Computed values

v2-sregTM run on Fe4CoAl2 in R-3m, at 6 gigapascals finished: net magnetic moment = 1.15 μB per atom